Simulation summary

[DFT (r2SCAN)] Mn3 Ni1 Pt4 (Cmmm): d ln M/d ln V = 0.53, incompressibility K = 189 GPa
[DFT (r2SCAN)] Co23 Zr6 (Fm-3m): d ln M/d ln V = 0.97, incompressibility K = 173 GPa
[DFT (r2SCAN)] Ge6 Nb2 V1 (C222): d ln M/d ln V = 6.78, incompressibility K = 142 GPa
[DFT (r2SCAN)] Pd7 V3 (C2/m): d ln M/d ln V = 1.33, incompressibility K = 175 GPa
[DFT (r2SCAN)] CrGeAsO (Pmc21): d ln M/d ln V = 0.31, incompressibility K = 63.0 GPa
[DFT (r2SCAN)] L12 Fe3Al (Pm-3m): d ln M/d ln V = 0.56, incompressibility K = 171 GPa [experiment: Fe3Al (Fm-3m): bulk modulus 136 GPa (298 K, isothermal)]
[DFT (r2SCAN)] Fe1 Nb8 (Fmmm): d ln M/d ln V = 3.36, incompressibility K = 163 GPa
[DFT (r2SCAN)] Mn2 Pt4 Rh3 (C2/m): d ln M/d ln V = 0.67, incompressibility K = 223 GPa
[DFT (r2SCAN)] Fe1 O1 S1 Sn1 (P4/nmm): d ln M/d ln V = -0.09, incompressibility K = 46.0 GPa
[DFT (r2SCAN)] La2 N3 Ru1 (Immm): d ln M/d ln V = 0.98, incompressibility K = 153 GPa
[DFT (r2SCAN)] CrTi4N5 (I4/mmm): d ln M/d ln V = 1.03, incompressibility K = 286 GPa
[DFT (r2SCAN)] Fe4 Ge6 Sc1 (Fmm2): d ln M/d ln V = 5.40, incompressibility K = 119 GPa
[r²SCAN+U] La12 Ni6 O25 (C222): d ln M/d ln V = 0.27, incompressibility K = 146 GPa
[DFT (r2SCAN)] Gd1 Pt1 Si1 (I4_1md): d ln M/d ln V = 0.02, incompressibility K = 126 GPa
[DFT (r2SCAN)] V6 Zn1 (R-3): d ln M/d ln V = 8.12, incompressibility K = 140 GPa
[DFT (r2SCAN)] Ba4 Ca1 Zn1 (P4/mmm): d ln M/d ln V = 0.11, incompressibility K = 12.6 GPa
[DFT (r2SCAN)] Al2 Ca5 N4 (Cmce): d ln M/d ln V = 1.31, incompressibility K = 74.7 GPa
[DFT (r2SCAN)] CaLaMgAg (P4mm): d ln M/d ln V = 0.55, incompressibility K = 35.9 GPa
[DFT (r2SCAN)] YZr2Co9 (R-3m): d ln M/d ln V = 1.32, incompressibility K = 149 GPa
[DFT (r2SCAN)] Co2AlSi (Fm-3m): d ln M/d ln V = 1.08, incompressibility K = 220 GPa
[DFT (r2SCAN)] Ge2 Pt1 Y2 (C2/m): d ln M/d ln V = -2.17, incompressibility K = 101 GPa
[DFT (r2SCAN)] Ga3 Rh1 Ti2 (P6_3/mmc): d ln M/d ln V = 2.86, incompressibility K = 132 GPa
[DFT (r2SCAN)] Mn5Si (Cmmm): d ln M/d ln V = 0.95, incompressibility K = 91.5 GPa
[DFT (r2SCAN)] Ti3S (P42/n): d ln M/d ln V = 13.1, incompressibility K = 149 GPa
[DFT (r2SCAN)] N1 Zr2 (P-3m1): d ln M/d ln V = -2.32, incompressibility K = 160 GPa
[r²SCAN+U] Ba3 Ni1 O9 Sn2 (P-3m1): d ln M/d ln V = 6.15, incompressibility K = 111 GPa
[DFT (r2SCAN)] Ca2 Ir1 O6 Sr2 (C2): d ln M/d ln V = 0.10, incompressibility K = 113 GPa
[DFT (r2SCAN)] Zr3Au4Al2 (C2/m): d ln M/d ln V = 5.83, incompressibility K = 130 GPa
[DFT (r2SCAN)] Co4 Hf1 Y1 (F-43m): d ln M/d ln V = 1.60, incompressibility K = 142 GPa
[DFT (r2SCAN)] Hf5Fe4In (P4/mmm): d ln M/d ln V = 2.63, incompressibility K = 132 GPa
[r²SCAN+rVV10] Nb5 Te8 (C2/m): d ln M/d ln V = 1.40, incompressibility K = 62.7 GPa
[r²SCAN+U] Ba1 Er1 Mn2 O5 (P4/nmm) (remark: 4f moments left out): d ln M/d ln V = 0.08, incompressibility K = 124 GPa